First-principles data

surface-hydroxylated m-HfO2(001) (7.6 OH_br/nm²), surface Hf atom (bonded to 6 O, and to N of the adsorbate; 1.1 Å below the adsorbate-free surface's top heavy atom) beside intact adsorbed N2H4, adsorbate coverage of 0.95 per nm² by r2SCAN ΔSCF on r2SCAN+rVV10 geometries (remark: its lab check passed, but had no case like this; less sure for a transition metal in a compound) → Hf 4f7/2 core-level shift with respect to the substrate line -0.01 eV, initial-state term of ΔEB(Hf 4f7/2) relative to the substrate line -0.22 eV, final-state contribution to the Hf 4f7/2 core-level shift relative to the substrate peak 0.21 eV